Calculated properties

| Formula | Symmetry | System | Functional | Remark | Result |
|---|---|---|---|---|---|
| gaseous MoPhCl5 | - | name: pentachloro(phenyl)molybdenum | binary-encounter-Bethe (BEB) theory on Hartree-Fock orbitals with an ωB97M-V threshold | not checked against measurements; Hartree-Fock's electronic state may differ from DFT's | peak electron-impact total ionization cross section (TICS) 30.6 Å²; electron impact energy at maximum σ_ion 74 eV |
| a-InGaZnO4 at a low density of 4.75 g/cm³ | - | O atom (bonded to 2 In and 2 Zn; 3.25 Å from the defect) at interstitial H (charge +1; as a hydroxyl; nearest metals Zn at 2.5 Å, In at 2.6 Å, Zn at 2.6 Å, In at 2.8 Å and In at 3.0 Å) | DFT (r2SCAN) | not checked against measurements; a learned potential made the glass; without the cell's charged background, about 0.2 eV higher per unit of positive charge; with the core hole its sign may differ | ΔEB(O 1s, initial state) with respect to the pristine-film O average 0.74 eV; O 1s binding energy shift in the initial-state approximation, relative to the same atom without the defect 0.21 eV |
| P42/nmc-phase Hf0.5Zr0.5O2 whose cation sites are 3.12% Ca and whose O sites are 1.56% vacant, the vacancies compensating the dopant | - | polar-phase (001) in-plane lattice, ε∥ = -3%, this phase in its lowest-energy epitaxial orientation, single quasirandom Zr16Hf15CaO63 supercell | DFT (r2SCAN) | the same calculation in r2SCAN+rVV10 missed its lab check | energy relative to the polar o-phase (Pca2_1) film 8.5 meV per formula unit |
| decomposition of chemisorbed or physisorbed AlF2I to surface-bound AlFI and F on Al/Co-terminated CoAl(110) | - | - | r2SCAN+rVV10//rev-vdW-DF2 | this method puts whole depositions too far uphill; a pose with a barely broken bond is lower; a bond is so stretched that an adsorbate may be little more than its pieces; the slab's lower magnetic state isn't used | reaction energy with each species adsorbed separately -0.61 eV |
| amorphous mixed oxide of indium, gallium and zinc in the atomic proportions 1:3:2 | - | O atom (bonded to 2 Ga and 2 Zn; 3.46 Å from the defect) at an O vacancy holding two H (charge +2; as one H on metal and a hydroxyl; the missing O was bonded to 2 In and 1 Ga; nearest metals Ga at 1.9 Å, In at 2.1 Å, In at 2.2 Å, Ga at 3.2 Å and Ga at 3.2 Å) | HSE06 on r2SCAN geometries | such values missed their lab check; a learned potential made the glass | ¹⁷O quadrupolar coupling constant C_Q -2.04 MHz |
| isolated neutral Ca–Ge atom pair | - | head-on approach along the lowest potential curve found, at the stated c.m. energy | scalar-relativistic MP2 | not checked against measurements | classical turning point at 1 eV 2.142 angstrom; classical turning point at 3 eV 1.950 angstrom; classical turning point at 10 eV 1.595 angstrom; classical turning point at 30 eV 1.307 angstrom; classical turning point at 100 eV 1.015 angstrom; classical turning point at 300 eV 0.752 angstrom |
| dissociative ionization of gaseous C2F5COF to C2F5⁺ + FCO + 2e⁻ by electron impact | - | parent molecule: pentafluoropropionyl fluoride | PBE0-D3(BJ)//ωB97X-D3(BJ) | - | 0 K thermochemical limit for the reaction 12.83 eV |
| an isolated pair of neutral Br and La atoms | - | lowest electronic state found, relative to the separate atoms | scalar-relativistic LDA | not checked against measurements | pair potential V(r) at r = 1.3 Å 73.37 eV; pair potential V(r) at r = 1.4 Å 49.11 eV; pair potential V(r) at r = 1.5 Å 32.43 eV; pair potential V(r) at r = 1.6 Å 20.61 eV; pair potential V(r) at r = 1.8 Å 6.170 eV; pair potential V(r) at r = 2 Å -0.722 eV |
| bare NiAl(110) | - | C atom (in C2H3O; bonded to O and C, and to Ni of the surface) of reacted acetic acid (split into C2H3O (on Al and Ni) and OH (on Al and Ni)), coverage 1.08 per nm² | r2SCAN+rVV10 | other products may be lower | C–O bond length 1.29 angstrom; r(C-C) 1.50 angstrom; distance from adsorbate C to the bonded surface Ni atom 1.85 angstrom; height above the topmost non-hydrogen atom of the adsorbate-free surface 1.7 angstrom |
| 3C-SiC | No. 216 | O atom occupying a C lattice site neighboring a Si vacancy defect, 3C polytype, charge +1, spin 3/2, about C3v symmetry, nucleus: C with 4 Si at 1.88 to 1.89 Å, 2.92 Å from the atom with the most spin, mean of 6 alike | DD-PBE0 on HSE06 geometries | a state with opposed spins is lower; not HSE06's ground state | ¹³C isotropic hyperfine parameter a_iso 5.65 MHz; anisotropic ¹³C HFC A_aniso (A∥ = A_iso + 2A_aniso) 1.63 MHz; net unpaired spin inside the atomic Voronoi polyhedron 0.043 electrons |
| anatase TiO2 with 1 Ti replaced by Sn in a supercell of 16 formula units | - | P-4m2, stress-free | HSE06 on r2SCAN+rVV10 geometries | not checked against measurements | calculated band gap 3.75 eV |
| alpha-quartz SiO2 | - | Mg atom occupying a Si lattice site neighboring an O vacancy defect, charge +1, spin 1/2, about C1 symmetry, nucleus: O with 2 Si at 1.59 to 1.61 Å, 2.56 Å from the atom with the most spin | hybrid DFT (HSE06) | HSE06, which gave the structure, may spread the hole too far | p-projected spin magnetization within the atom's PAW sphere 0.029 electrons |
| rearranged fluorinated wurtzite ZnO(10-10) with surface F, after 3.0 O/nm² are each replaced by 2 F | - | 1.34 nm² surface cell | r2SCAN+rVV10 | a rebuilt layer, which a real surface needn't reach | ⟨Q_Bader⟩ for added F bound to 3 Zn, the highest of which is more than 0.6 Å above it -0.79 e; mean F–Zn bond distance for added F coordinated to 3 Zn and lying more than 0.6 Å below at least one of them 2.080 angstrom |
| heavily doped Ge (Fd-3m) with P substituting for 1.85% of the host atoms (8.1×10²⁰ cm⁻³) | - | periodic neutral impurities, r2SCAN lattice of the undoped host, spin-orbit coupling neglected, conduction band minimum taken at the L point | TASK on r2SCAN geometries | not checked against measurements | impurity scattering potential for electrons (rms matrix element times cell volume) at q = 0.64 Å⁻¹ and 0.25 eV from the conduction band edge 68 eV Å³ |
| polar orthorhombic (Pca21) ZrO2 with Be on 6.25% of the cation sites and compensating vacancies on 3.12% of the O sites | - | stress-free, one quasi-random Zr30Be2O62 cell, uniform polarization reversal with oxygen crossing the cation planes, through Pbcm | HSE06 on r2SCAN+rVV10 geometries | - | calculated band gap (at the transition state) 4.88 eV |
| amorphous HfSiO4 | - | reaction Si-O + H2 → Si-H + H-O of one molecule with one Si-O bond, at one 1.62 Å bond picked as typical, with the attacked Si bonded to 4 O, and the leaving O to 2 Si at an angle of 133° to the bond, before the molecule comes | r2SCAN+rVV10 | a learned potential made the glass | Bader charge on Si at the site of attack 3.25 e; Bader charge on the leaving O atom -1.62 e |